Simulation summary

formula & space group & system & functional & result \\
\hline
CuAlSi2N4 & I-4 & - & r²SCAN & density 4.29 g cm⁻³; ΔE vs. competing phases 86 meV/atom; cohesive energy 5.57 eV/atom \\
LiTi2TaN4 & Pmma & - & r²SCAN & bulk elastic modulus 275 GPa \\
Be$_4$SSe$_3$(10$\bar{1}$0) slab & P3m1, No. 156 & - & r²SCAN & surface energy σ 0.51 J/m2 \\
chromium gallium boride Cr$_4$GaB$_4$ & P$\bar{4}$m2, No. 115 & (001) slab & RPBE & H adsorption energy (RPBE) -0.28 eV; S adsorption energy (RPBE) -0.89 eV; RPBE adsorption energy of H relative to that of S 0.60 eV \\